Calculations on O substituting for F (next to 6 F and 3 La) in LaF3 (P-3c1) (1 in 54) with PBEsol yield a net spin magnetisation per cell of 1 μ_B and a maximum spin magnetic moment on a single atom of 0.867 μ_B. Calculations on substitutional Ru on the Ge site (RuGe) in pyrochlore indium germanate (1 in 8) with r2SCAN yield a net spin magnetisation per cell of 2 μ_B.